DFT results

α-Al2O3 (space group R-3c), complex of aluminum-site carbon and oxygen-site fluorine, charge +1, spin 1/2, about C1 symmetry, nucleus: Al with 5 O at 1.83 to 2.13 Å and 1 F at 1.85 Å, 3.17 Å from the atom with the most spin by DD-PBE0 on HSE06 geometries (remark: the isotropic part lacks core polarization) -> isotropic ²⁷Al hyperfine coupling a 16.6 MHz, axial ²⁷Al hyperfine coupling b (A∥ = a + 2b) 1.50 MHz
gas-phase protonolysis TS for Ti(OH)Br3 + H2O → Ti(OH)2Br2 + HBr, singlet pathway by ωB97X-D3(BJ) -> magnitude of the imaginary frequency 802 cm-1, total Hirshfeld charge on the first reactant's atoms -0.06 e
untwisted (0°) bilayer of MgCl2 atop PtSe2 with the bottom-to-top stacking sequence AbC BcA, stacking sequence read from the bottom up, capital letters denote anions, lattice-matched by strain by optB86b-vdW (remark: not checked against measurements) -> valence band maximum relative to the vacuum above -5.598 eV, conduction band minimum relative to the vacuum above -4.301 eV
indium gallium oxide (amorphous, 3 In per 1 Ga), O atom (neighbours Ga at 1.87 Å (which has 5 O), In at 2.23 Å (6 O), In at 2.27 Å (6 O), In at 2.53 Å (4 O); 2.65 Å from the defect) at an O vacancy holding one H (charge 0; as H on metal; the missing O was bonded to 2 In and 1 Ga; nearest metals In at 2.0 Å, Ga at 2.2 Å, Ga at 2.9 Å, In at 3.3 Å and In at 3.6 Å) by DFT-r2SCAN (remark: not checked against measurements; a learned potential made the glass; it may ionize in a larger cell; this form is never the stable one in HSE06) -> isotropic ¹⁷O hyperfine coupling -79.0 MHz, principal ¹⁷O hyperfine value (smallest in size) -71.0 MHz, principal ¹⁷O hyperfine value (middle in size) -71.0 MHz, principal ¹⁷O hyperfine value (largest in size) -95.0 MHz
polar Pca2₁ phase of ZrO2 with 6.25 cat.% Ta and N on 3.12% of anion sites, σ = 0, Zr30Ta2O62N2 SQS (one configuration), homogeneous P reversal through Pbcm, O anions traversing the metal planes by r2SCAN+rVV10 (remark: not checked against measurements) -> switching barrier 129.6 meV per formula unit, energy of the reversed state relative to the start, with the dopants left in place 6.3 meV per formula unit, spontaneous polarization (half the charge switched along c) 66.6 μC/cm²
Au/Rh(100) (single adatom) by transition-state theory on PBEsol with r2SCAN+rVV10's prefactor (remark: the same calculation in r2SCAN+rVV10 missed its lab check on barriers) -> rate per path of hopping in the easiest direction (25 °C) 22 s⁻¹, rate per path of hopping in the easiest direction (100 °C) 3500 s⁻¹, rate per path of hopping in the easiest direction (250 °C) 1.1e+06 s⁻¹, rate per path of hopping in the easiest direction (400 °C) 2.7e+07 s⁻¹
O abstraction from adsorbed cyclo[CH(O)CHCHCHCH] by the Ir(100) surface to form Cp(ads) and O(ads) by rev-vdW-DF2 (remark: this method missed its lab check) -> activation barrier from the adsorbed reactant 0.61 eV
a-GeSe2, one HF molecule, site of lowest insertion energy in one supercell, nearest atom of the unperturbed glass 3.03 Å from its center, tightest contact H–Se 2.18 Å by r2SCAN+rVV10 (remark: not checked against measurements; a learned potential made the glass) -> solution energy (from the free gas, negative if bound) -0.55 eV, zero-point correction to the solution energy 0.05 eV